{"formula": "Ir(111) (clean surface)", "case": "surface Ir atom (bonded to 9 Ir, and to N of the adsorbate; 0.2 Å above the adsorbate-free surface's top heavy atom; one of 2 alike) beside intact adsorbed Hf(NEtMe)4, adsorbate coverage of 0.63 per nm²", "xc": "RPBE ΔSCF on r²SCAN+rVV10 geometries", "remark": "its lab check passed, but had no case like this", "Ir 4f7/2 binding energy (referenced to the Fermi level, calibrated to one measured line) [eV]": 60.65, "EB(Ir 4f7/2) − EB(substrate Ir 4f7/2) [eV]": -0.16}
{"formula": "reaction Ru(dmpd)2* → Ru(CH3C(CH)CHC(CH2)CH3)(dmpd)* + H* on Ru(0001) precovered with 5.0 H per nm²", "case": "1.59 nm² cell, dmpd: 2,4-dimethylpentadienyl", "xc": "optB88-vdW//rev-vdW-DF2", "remark": "the same calculation in rev-vdW-DF2 missed its lab check on clean surfaces' barriers; the search may have missed a lower arrangement of the layer", "ETS − EIS, with the adsorbed reactant as initial state [eV]": 0.29, "ΔΔE_TS (covered − clean, each vs. gas phase) [eV]": 0.10}
{"formula": "InF3(01-12)", "case": "ligand transfer F* + Al(C2H5)3 → C2H5* + AlF(C2H5)2, which hands C2H5 to a top In atom (originally bonded to 6 F), 1.17 nm² surface cell", "xc": "r²SCAN+rVV10", "ZPVE correction to the adsorption energy before reaction [eV]": 0.03, "zero-point vibrational energy correction to the overall reaction energy, separated reactants to separated products [eV]": 0.00}
{"formula": "wurtzite GaN", "sg": "P63mc", "case": "Zn in an interstitial position (Zn_{i}), zero net charge", "xc": "HSE06 (partly with r²SCAN force constants) + T-matrix", "remark": "not checked against measurements", "lowest resonant phonon-scattering frequency, sharp or broad, from the scattering phase shifts [THz]": 3.0}
{"formula": "fluorinated monoclinic HfO2(-111) at a coverage of 18.3 F nm⁻²", "case": "one impact of a neutral 75 eV Ar atom, along the normal, straight-in line passing 1.14 Å from F (z = +1.0 Å) and 1.30 Å from Hf (z = −0.5 Å), z from the top, slab at 0 K", "xc": "r²SCAN molecular dynamics", "remark": "one trajectory, not a mean", "final Ek(remaining atoms) at t = 806 fs [eV]": 10.12, "ΔPE at the last time step (806 fs) [eV]": 12.88, "heat carried away to the surrounding material via damping during the entire 806 fs simulation [eV]": 49.24}
{"formula": "C in fcc Rh: grain-boundary diffusion, Σ9 (114)[1-10] symmetric tilt", "xc": "r²SCAN", "remark": "this method missed its lab check", "energy penalty for substitutional occupancy by C relative to its most stable state there [eV]": 1.17, "energy difference between interstitial C and the most stable state of C there [eV]": 0.00}
{"formula": "SiH3Cl* → SiH3* + Cl* on Ru/Si-terminated CsCl-type RuSi(110) with 14.4 Si/nm² preadsorbed", "case": "surface cell area 0.97 nm²", "xc": "harmonic transition-state theory on rev-vdW-DF2", "remark": "this method missed its lab check on clean surfaces' barriers", "log10(k1/s⁻¹), forward step, T = 200 °C": 3.1, "log10(k1/s⁻¹), forward step, T = 300 °C": 4.6, "log10(k1/s⁻¹), forward step, T = 400 °C": 5.7, "log10 γ at 300 °C, γ = reaction probability per gas-surface collision": -7.9}
{"formula": "the reaction AlCl* + H* → Al* + HCl* on Al/Cu-terminated η2-CuAl(001) (axes b < c < a)", "xc": "rev-vdW-DF2", "TS Al···Cl distance (bond cleavage) [Å]": 2.76, "Cl–H distance in the transition state, forming bond [Å]": 1.43, "magnitude of the TS imaginary frequency with the slab atoms held fixed [1/cm]": 199, "q_Bader(ads) at the TS [e]": 0.03, "ZPVE correction to the forward barrier height [eV]": -0.05}
{"formula": "interstitial H near the interface of amorphous La2O3 on amorphous SiO2", "case": "1.6 Å into the amorphous La2O3 from interface 2, bonded to 1 La + 1 O at charge +1, bonded to 3 La at charge -1", "xc": "HSE", "remark": "one site in one model; the H stays a proton, with its electrons on the stack's own atoms", "net spin magnetic moment in charge state 0 [μ_B]": 1, "d(H–O), shortest bond of the H atom, q = 0 [Å]": 0.971, "net atomic charge on the H atom from IAO population analysis, charge state 0 [e]": 0.36, "maximum on-site spin moment from Hirshfeld partitioning, on La, charge state 0 [μ_B]": 0.32}
{"formula": "clean Si(001)-2×1", "case": "band of the bend of SiH bonded to B, C and two Si (the higher in wavenumber of 2 such; one mode per cell) at the reacting site after the step BH3(g) → BH2* + H* (at the two atoms of one dimer (bare Si and bare C)), 2.4 nm² cell", "xc": "rev-vdW-DF2", "remark": "not checked against measurements; the product may have lower forms", "integrated IR absorption intensity per cell, polarised along the surface normal [km/mol]": 0.1}
{"formula": "clean Ge(001)-(2×1) apart from the reaction site", "case": "reaction Al(CH3)2* → AlCH3* + CH3* (decomposition of an adsorbed fragment; the group's CH3 moves to a surface Ge atom that is three or more bonds from its site, and its Al atom bonds to a surface Ge atom that is two bonds from its site) at the two atoms of one dimer (Ge-Al(CH3)2 and Ge-CH3), 2.56 nm² surface cell", "xc": "RPBE//r²SCAN+rVV10", "remark": "not checked against measurements; a state with two lone dangling bonds may have a lower, spin-polarized form", "reaction energy [eV]": 0.21}
{"formula": "the fourth intermediate in the aqueous cleavage of the Si-N bond of Si(NHSiH3)2(NH2)-NHSiH3 (a cluster model of silicon nitride) by HF2⁻", "case": "3 further explicit waters, etchant at 1 mol/L, associative path; at this point: adduct", "xc": "B3LYP-D4/C-PCM", "silicon–nitrogen separation along the bond to the leaving group [Å]": 2.043, "length of the new Si-F bond [Å]": 1.735, "angle of the new bond relative to the bond to the leaving group [degrees]": 179}
{"formula": "tetragonal NbAl3", "sg": "I4/mmm", "case": "He_{i} migration", "xc": "r²SCAN", "remark": "not checked against measurements; one hop wasn't confirmed by a DFT saddle, so a barrier may be higher", "migration energy for three-dimensional diffusion excluding zero-point energy [eV]": 1.32, "migration energy for three-dimensional diffusion including zero-point energy [eV]": 1.31}
{"formula": "an extra Sn atom in amorphous Si4O5N2", "case": "mean over cells' lowest sites", "xc": "r²SCAN+rVV10 on r²SCAN geometries", "remark": "not checked against measurements; a learned potential made the glass; charge or spin leaves the guest in some cells", "charge-state transition level (+/2+) referenced to the VBM [eV]": 1.63, "charge-state transition level (0/+) referenced to the VBM [eV]": 2.12}
{"formula": "amorphous indium zinc oxide with an atomic In:Zn ratio of 1:1", "case": "In atom (neighbours O at 2.11, 2.15, 2.26 and 2.28 Å; H at 1.76 Å; nearest metal Zn at 3.00 Å; 1.76 Å from the defect) at an O vacancy with one H 4.2 Å away (charge +1; as H on metal; the missing O was bonded to 3 In and 1 Zn; the metals nearest to the vacant site are In at 2.0 Å, In at 2.3 Å, In at 2.5 Å, Zn at 2.6 Å and Zn at 2.6 Å)", "xc": "r²SCAN", "remark": "not checked against measurements; a learned potential made the glass; without the cell's charged background, about 0.2 eV higher per unit of positive charge; with the core hole its sign may differ", "initial-state In 1s binding energy relative to the average for indium in the defect-free film [eV]": 0.15, "defect-induced initial-state shift in the In 1s binding energy of the same atom [eV]": 0.13}
{"formula": "β-Si3N4", "sg": "P63/m", "case": "C–Ge complex (CSi–GeSi), charge -1, spin 1/2, about C1 symmetry, nucleus: Ge with 4 N at 1.81 to 1.88 Å, part of the defect, 3.02 Å from the atom with the most spin", "xc": "HSE", "remark": "the isotropic part lacks core polarization", "a_iso(⁷³Ge) [MHz]": -77.0, "anisotropic ⁷³Ge hyperfine coupling constant b (A∥ = a + 2b) [MHz]": -2.47}